Computed values

- gaseous AlHF, name: fluorohydridoaluminium: binary-encounter-Bethe (BEB) theory on Hartree-Fock orbitals with an ωB97M-V threshold (remark: not checked against measurements) peak total electron-impact ionisation cross-section 4.36 Å², electron energy at which the ionization cross section peaks 69 eV